First-principles data

r2SCAN meta-GGA predicts that Ta3B2As [P6_3/mmc] has a states at Fermi level with spin-orbit coupling of 0.18 per eV per atom.
r2SCAN meta-GGA predicts that Sr2Pt4Sb3As [P-4m2] has a states at Fermi level with spin-orbit coupling of 0.46 per eV per atom.